DFT results

Compound & Space group & Case & Functional & Remark & Result \\
\hline
Mn$_3$PdO$_8$·4H$_2$O & P-1 & - & r²SCAN+rVV10 & - & net magnetic moment μ 0.00 Bohr magnetons per atom \\
Nb6I13F & Aea2 & - & r²SCAN+rVV10 & - & net magnetic moment μ 0.00 Bohr magnetons per atom \\
AuPtIr$_3$Ta & C2/m & - & r2SCAN meta-GGA & - & rigidity modulus 107 GPa; Young's modulus (Y) 285 GPa \\
Ni8Al2Si & I4/mmm & - & r2SCAN meta-GGA & - & net magnetic moment μ 0.00 Bohr magnetons per atom \\
Ge$_3$Te$_5$ & P-3m1 & - & r2SCAN meta-GGA & - & bulk modulus K 24 GPa \\
AlInPd$_4$ & Pmn2$_1$ & (010) facet & r²SCAN+rVV10 & - & surface energy σ 1.77 J/m² \\
In$_8$RuNi$_{15}$Mg$_8$ & F-43m & - & r2SCAN meta-GGA & - & E$_{form}$ -0.17 eV/atom \\
Ti$_8$Au$_3$N$_6$ & P6$_3$/mmc & - & a learned potential, on a structure that the potential relaxed and DFT didn't & - & MLIP-relaxed volume (no DFT relaxation) 11.59 A^3/atom; ΔE$_f$ with both energy and relaxation from an ML potential instead of DFT -1.376 eV/atom; MLP-predicted formation energy with respect to competing phases for a structure relaxed by the MLP only, without DFT 37 meV per atom \\
TaCuCs$_2$Se$_4$ & P1 & - & r²SCAN+rVV10 & - & computed VBM–CBM gap 2.16 eV \\
Nd$_4$TeSe$_5$ & P2$_1$/m & - & r²SCAN+rVV10 & 4f moments left out & net magnetic moment μ 0.00 Bohr magnetons per atom \\
Ba$_{27}$O$_{28}$ & I4/mmm & - & an optimally tuned hybrid (PBE-based) & - & tuned amount of Fock exchange in the short range 23.3 %; quadratic spread of the Wannier function used to tune the functional 2.74 Å² \\
Ta$_2$ZrO$_7$ & Cm & - & r2SCAN meta-GGA & - & ρ 6.62 g/cm^3; E$_{hull}$ (compound itself excluded from the hull) 39 meV per atom; cohesive energy 7.40 eV/atom \\